Computed values

AsTe2 (space group P-3m1) by r2SCAN+rVV10 => Te 5p electron count per atom (filled states) 4.0, occupied Te 5p band center relative to the Fermi level -3.18 eV
Co2RhPt3 (space group Cmmm) by r2SCAN => Co 3d electron count per atom (filled states) 7.6, occupied Co 3d band center relative to the Fermi level -2.82 eV, Rh 4d electron count per atom (filled states) 8.2, occupied Rh 4d band center relative to the Fermi level -2.72 eV, Pt 5d electron count per atom (filled states) 9.0, occupied Pt 5d band center relative to the Fermi level -3.75 eV
BaLaInS4 (space group P21/m) by r2SCAN+rVV10 => Ba 5p electron count per atom (filled states) 6.0, barium 5p band centre (filled states only, valence band top at zero) -12.51 eV, La 5d electron count per atom (filled states) 1.7, La 4f electron count per atom (filled states) 0.2, lanthanum 4f band centre (filled states only, valence band top at zero) -1.47 eV, In 5s electron count per atom (filled states) 0.9
ScCuSi2 (space group Cmcm) by r2SCAN => Sc 3d electron count per atom (filled states) 2.0, occupied Sc 3d band center relative to the Fermi level -2.54 eV, Cu 3d electron count per atom (filled states) 9.7, occupied Cu 3d band center relative to the Fermi level -4.89 eV, Si 3p electron count per atom (filled states) 3.1, occupied Si 3p band center relative to the Fermi level -4.56 eV
Hf3Zr3MnTe2 (space group P-62m) by r2SCAN => Hf 5d electron count per atom (filled states) 3.2, occupied Hf 5d band center relative to the Fermi level -2.19 eV, Zr 4d electron count per atom (filled states) 3.2, occupied Zr 4d band center relative to the Fermi level -1.84 eV, Mn 3d electron count per atom (filled states) 5.8, occupied Mn 3d band center relative to the Fermi level -2.38 eV
LaI2Br (space group Cmcm) by r2SCAN+rVV10 => La 5d electron count per atom (filled states) 1.7, La 4f electron count per atom (filled states) 0.2, lanthanum 4f band centre (filled states only, valence band top at zero) -1.41 eV, I 5p electron count per atom (filled states) 5.3, iodine 5p band centre (filled states only, valence band top at zero) -1.65 eV, Br 4p electron count per atom (filled states) 5.4
LiTl2EuCl6 (space group P21/c) by r2SCAN+rVV10 => Tl 6s electron count per atom (filled states) 1.9, thallium 6s band centre (filled states only, valence band top at zero) -2.66 eV, Tl 6p electron count per atom (filled states) 0.7, Eu 5d electron count per atom (filled states) 1.7, Eu 4f electron count per atom (filled states) 6.3, europium 4f band centre (filled states only, valence band top at zero) -1.14 eV
Sr2SbCl (space group I41/amd) by r2SCAN+rVV10 => Sb 5s electron count per atom (filled states) 1.8, antimony 5s band centre (filled states only, valence band top at zero) -8.08 eV, Sb 5p electron count per atom (filled states) 5.0, antimony 5p band centre (filled states only, valence band top at zero) -1.15 eV, Cl 3p electron count per atom (filled states) 5.8, chlorine 3p band centre (filled states only, valence band top at zero) -5.42 eV
C8H7KO2S (space group P21/c) by r2SCAN+rVV10 => O 2p electron count per atom (filled states) 4.4, oxygen 2p band centre (filled states only, valence band top at zero) -4.40 eV, S 3p electron count per atom (filled states) 4.5, sulfur 3p band centre (filled states only, valence band top at zero) -1.23 eV
Heusler TmCu2In by r2SCAN => Tm 5d electron count per atom (filled states) 2.5, occupied Tm 5d band center relative to the Fermi level -2.47 eV, Cu 3d electron count per atom (filled states) 9.7, occupied Cu 3d band center relative to the Fermi level -3.17 eV, In 5s electron count per atom (filled states) 1.1, occupied In 5s band center relative to the Fermi level -6.29 eV
Rh2TeO6 (space group P42/mnm) by r2SCAN => O 2p electron count per atom (filled states) 4.9, oxygen 2p band centre (filled states only, valence band top at zero) -4.99 eV
LaRhAsN (space group P4/nmm) by r2SCAN => La 5d electron count per atom (filled states) 1.7, occupied La 5d band center relative to the Fermi level -3.55 eV, La 4f electron count per atom (filled states) 0.2, occupied La 4f band center relative to the Fermi level -2.64 eV, Rh 4d electron count per atom (filled states) 8.4, occupied Rh 4d band center relative to the Fermi level -3.53 eV
LiFe2Br8 (space group P-1) by r2SCAN+U+rVV10 => Fe 3d electron count per atom (filled states) 6.0, iron 3d band centre (filled states only, valence band top at zero) -5.41 eV, Br 4p electron count per atom (filled states) 5.4, bromine 4p band centre (filled states only, valence band top at zero) -1.54 eV
LuSi (lutetium monosilicide) (space group Cmcm) by r2SCAN => Lu 5d electron count per atom (filled states) 2.3, occupied Lu 5d band center relative to the Fermi level -2.56 eV, Lu 4f electron count per atom (filled states) 14, occupied Lu 4f band center relative to the Fermi level -4.74 eV, Si 3p electron count per atom (filled states) 2.9, occupied Si 3p band center relative to the Fermi level -3.36 eV
Ba3Si6O12N2 (space group P-3) by r2SCAN => N 2p electron count per atom (filled states) 4.7, nitrogen 2p band centre (filled states only, valence band top at zero) -3.22 eV
RbBrCl (space group I4/mmm) by r2SCAN+rVV10 => Rb 4p electron count per atom (filled states) 6.0, rubidium 4p band centre (filled states only, valence band top at zero) -8.68 eV, Br 4p electron count per atom (filled states) 5.1, bromine 4p band centre (filled states only, valence band top at zero) -1.76 eV, Cl 3p electron count per atom (filled states) 5.7, chlorine 3p band centre (filled states only, valence band top at zero) -0.83 eV
K2Rh2SnO6 (space group C2/m) by r2SCAN => Sn 5p electron count per atom (filled states) 0.8, tin 5p band centre (filled states only, valence band top at zero) -5.20 eV, O 2p electron count per atom (filled states) 5.0, oxygen 2p band centre (filled states only, valence band top at zero) -3.79 eV
TlCuSb2S4 (space group Cmcm) by r2SCAN => Tl 6s electron count per atom (filled states) 1.9, thallium 6s band centre (filled states only, valence band top at zero) -4.84 eV, Tl 6p electron count per atom (filled states) 0.9, Cu 3d electron count per atom (filled states) 9.7, copper 3d band centre (filled states only, valence band top at zero) -1.96 eV, Sb 5s electron count per atom (filled states) 1.9
TiWP (space group P-62m) by r2SCAN => Ti 3d electron count per atom (filled states) 3.0, occupied Ti 3d band center relative to the Fermi level -2.30 eV, W 5d electron count per atom (filled states) 5.3, occupied W 5d band center relative to the Fermi level -2.69 eV, P 3p electron count per atom (filled states) 3.6, occupied P 3p band center relative to the Fermi level -5.11 eV
LaY3Mn4Si4 (space group P4mm) by r2SCAN => Mn 3d electron count per atom (filled states) 5.6, occupied Mn 3d band center relative to the Fermi level -3.33 eV, Si 3p electron count per atom (filled states) 3.4, occupied Si 3p band center relative to the Fermi level -2.83 eV
LaZn2Al (space group Cmcm) by r2SCAN => Al 3p electron count per atom (filled states) 2.8, occupied Al 3p band center relative to the Fermi level -2.24 eV
Ca2NiPt3Ga4 (space group P-4m2) by r2SCAN => Ni 3d electron count per atom (filled states) 8.9, occupied Ni 3d band center relative to the Fermi level -1.85 eV, Pt 5d electron count per atom (filled states) 9.1, occupied Pt 5d band center relative to the Fermi level -3.78 eV, Ga 4s electron count per atom (filled states) 1.3, occupied Ga 4s band center relative to the Fermi level -6.87 eV
Sr2AuZn4Sn3 (space group P-4m2) by r2SCAN => Sn 5p electron count per atom (filled states) 4.0, occupied Sn 5p band center relative to the Fermi level -2.67 eV
Au6GaGe2 (space group C2/m) by r2SCAN => Au 5d electron count per atom (filled states) 9.6, occupied Au 5d band center relative to the Fermi level -4.68 eV, Ga 4s electron count per atom (filled states) 1.3, occupied Ga 4s band center relative to the Fermi level -6.77 eV, Ga 4p electron count per atom (filled states) 2.2, occupied Ga 4p band center relative to the Fermi level -4.53 eV
C16H15BrN2S2 (space group P-1) by r2SCAN+rVV10 => S 3p electron count per atom (filled states) 3.8, sulfur 3p band centre (filled states only, valence band top at zero) -3.73 eV, Br 4p electron count per atom (filled states) 4.9, bromine 4p band centre (filled states only, valence band top at zero) -3.65 eV
Ni3Zn2P (space group R-3m) by r2SCAN => Ni 3d electron count per atom (filled states) 8.9, occupied Ni 3d band center relative to the Fermi level -2.34 eV, Zn 3d electron count per atom (filled states) 10, occupied Zn 3d band center relative to the Fermi level -7.69 eV, P 3p electron count per atom (filled states) 4.0, occupied P 3p band center relative to the Fermi level -5.86 eV
K4GeO4 (potassium orthogermanate) (space group P21/c) by r2SCAN => O 2p electron count per atom (filled states) 5.2, oxygen 2p band centre (filled states only, valence band top at zero) -1.06 eV
La4CO2S (space group P2/m) by r2SCAN => La 5d electron count per atom (filled states) 1.7, occupied La 5d band center relative to the Fermi level -2.79 eV, La 4f electron count per atom (filled states) 0.2, occupied La 4f band center relative to the Fermi level -2.57 eV, C 2p electron count per atom (filled states) 3.1, occupied C 2p band center relative to the Fermi level -1.45 eV
Ho3Mn3Ga2Si (space group P-62m) by r2SCAN => Ga 4p electron count per atom (filled states) 2.7, occupied Ga 4p band center relative to the Fermi level -1.75 eV, Si 3p electron count per atom (filled states) 3.5, occupied Si 3p band center relative to the Fermi level -3.04 eV
Pd2N2F3 (space group C2/m) by r2SCAN+rVV10 => Pd 4d electron count per atom (filled states) 8.6, palladium 4d band centre (filled states only, valence band top at zero) -2.23 eV, N 2p electron count per atom (filled states) 3.2, nitrogen 2p band centre (filled states only, valence band top at zero) -7.96 eV, F 2p electron count per atom (filled states) 5.6, fluorine 2p band centre (filled states only, valence band top at zero) -4.87 eV
MnGaTaO6 (space group P42nm) by r2SCAN+U => Ta 5d electron count per atom (filled states) 2.2, tantalum 5d band centre (filled states only, valence band top at zero) -4.21 eV, O 2p electron count per atom (filled states) 4.9, oxygen 2p band centre (filled states only, valence band top at zero) -2.96 eV
AgHgPO4 (space group Fdd2) by r2SCAN => O 2p electron count per atom (filled states) 5.1, oxygen 2p band centre (filled states only, valence band top at zero) -4.13 eV